DFT results

With DFT-r2SCAN, we obtain for the Ca-Au-Pb compound CaAuPb [Pnma] an E_form of -0.67 eV/atom. Calculations on Gd2Re2I (gadolinium rhenium iodide) [P63/mmc] with r2SCAN+rVV10 yield a shear modulus of elasticity of 40.1 GPa and a Young's modulus of 102 GPa. With DFT-r2SCAN, we obtain for Zr10Sn6Sb (zirconium tin antimonide) [P-31m] (non-spin-polarized) a volume of 22.7 Å³ per atom. Calculations on FeAl3O6 (iron aluminum oxide) [Cm] with r2SCAN+U yield a volume of 9.9 Å³ per atom. With HSEsol, we obtain for NbS2I2 [P-1] a volume of 29.6 Å³ per atom. Calculations on FeBeB (iron beryllium boride) [Pnma] (non-spin-polarized) with DFT-r2SCAN yield a shear modulus of elasticity of 171 GPa and a Young's modulus of 423 GPa. With DFT-HSE06, we obtain for Cs2CaMgF6 [Fm-3m] a computed band gap of 9.38 eV. With DFT-r2SCAN, we obtain for Ca3SnH2 (calcium tin hydride) [Cmcm] a calculated density of 3.04 g cm⁻³ and an E_coh per atom of 3.11 eV/atom. With DFT-r2SCAN, we obtain for NaVP2S6 [Fdd2] a volume of 23.9 Å³ per atom. With PBEsol+DMFT at 600 K with a fixed double counting, paramagnetic, we obtain for C14 MgCo2 (double counting: fixed, kelvin: 600) a paramagnetic DMFT band gap of 0.0 eV, a DMFT mass enhancement of 1.9, a Sommerfeld parameter γ per f.u. in dynamical mean-field theory (DMFT) of 26.7 mJ/(mol K²), a largest long-time local moment (z component, paramagnetic DMFT) of 0.6 Bohr magnetons and a largest unscreened (instantaneous) local moment along one axis within DMFT of 1.50 Bohr magnetons. Experiment gives CoF3 (hexagonal, R-3c) a density of 3.88 g/cm³. With r2SCAN+U, we obtain for cobalt(III) fluoride [Ibam] a calculated density of 3.62 g cm⁻³ and an energy above the convex hull of competing phases of 13 meV/atom. Calculations on RbPd2F5 (rubidium palladium fluoride) [Imma] with DFT-r2SCAN yield a computed E_g (direct) of 0.91 eV. Calculations on OsHg [P4/mmm] (no spin) with DFT-r2SCAN yield a calculated density of 19.10 g cm⁻³, an E_coh per atom of 3.06 eV/atom and a DOS at the Fermi level of 1.48 per eV per atom. Calculations on KCr2F5 (potassium chromium fluoride) [P21/m] with r2SCAN+U+rVV10 yield an E_form of -2.73 eV/atom. With r2SCAN+rVV10, we obtain for K2FeSiO4 [I-4] (remark: the magnetic order is undecided) a net spin moment of 0.50 μB per atom. With r2SCAN+D4, we obtain for nitrogen oxychloride [Pnma] an E_form of -0.06 eV/atom. With DFT-HSE06, we obtain for TlAlO3 [Pnma] a net spin moment of 0.00 μB per atom. Calculations on CdNi2O4 (cadmium nickel oxide) [I41/a] with r2SCAN+U yield a calculated density of 6.36 g cm⁻³. Calculations on Fe9Ge3O16 [Pm] with DFT-r2SCAN yield a maximum on-site magnetic moment of 3.57 Bohr magnetons, a saturation magnetic polarisation J_s of 1.12 T, a Fermi-level spin polarization magnitude of 100 % and a magnetic energy difference ΔE = E_other − E_FM (lowest-energy other order) of -82 meV per magnetic atom. Calculations on KPtAs (potassium platinum arsenide) [P21/c] with DFT-r2SCAN yield a calculated density of 6.58 g cm⁻³, an energy above the convex hull of competing phases of 8 meV/atom, an E_coh per atom of 3.78 eV/atom and a DOS at the Fermi level of 0.22 per eV per atom. Calculations on NaLiFe2F6 (sodium lithium iron fluoride) [Pc] with DFT-r2SCAN yield a computed band gap of 1.03 eV. Calculations on Rb7Mn8F23 [Amm2] with r2SCAN+U yield a volume of 15.9 Å³ per atom. With DFT-HSE06, we obtain for LiSrN (lithium strontium nitride) [P42/mmc] a computed band gap of 1.14 eV. With DFT-r2SCAN, we obtain for Ar2KRuF6 [Fm-3m] a net spin moment of 0.00 μB per atom. Experimentally, Fe2O3 (hematite, R-3c) has a band gap of 2.2 eV. Calculations on Rh2O3(II)-type iron sesquioxide with r2SCAN+U yield a computed band gap of 2.13 eV. With r2SCAN+U, we obtain for K2MnCrO4 (potassium manganese chromium oxide) [I-4] a net spin moment of 0.38 μB per atom. With DFT-PBE, we obtain for IrPS [Pca21] a net spin moment of 0.00 μB per atom. With r2SCAN+U, we obtain for cubic iron trifluoride [Pm-3m] a computed bandgap of the Li-filled structure of 3.45 eV. Calculations on Rb2K4O3 [C2/m] with DFT-r2SCAN yield a calculated density of 3.02 g cm⁻³ and an E_coh per atom of 2.61 eV/atom. Calculations on the Ag-Mn-In compound Ag2MnIn [Fm-3m] with DFT-r2SCAN yield a net spin moment of 1.07 μB per atom. With DFT-HSE06, we obtain for Cs2NiSnCl6 [Fm-3m] a bandgap calculated with the HSE06 hybrid functional of 2.61 eV. Calculations on tantalum monocarbide [P63/mmc] (compare: structure) with RPBE against the same structure yield a ΔE (RPBE) relative to the lower-lying structure in the trial report of 49 meV/atom.